Calculated properties

We ran DFT (PBEsol) on Mn_2 on clean Ge(100)-p(2×2) with buckled dimers (lowest form found, including any reaction with the surface) (remark: the same calculation in r2SCAN+rVV10 missed its lab check; an atom lies within the surface; it reacts with the surface, and a lower structure may well be missing; its magnetic state differs between methods) and found that its energy released per atom when isolated adatoms aggregate into the cluster (positive if exothermic) is 0.17 eV.